ScAl3N4 (space group P-43m) | GGA-PBEsol | Hill shear modulus 78.99 GPa | VRH Young's modulus 207.3 GPa | elastic stiffness coefficient c11 244.0 GPa | elastic stiffness coefficient c12 154.1 GPa | elastic stiffness coefficient c44 115.2 GPa
CaAgSb (space group P-6m2) | DFT-LDA | electronic DOS in a window of about ±0.2 eV centered on the Fermi energy 0.187 states/eV per atom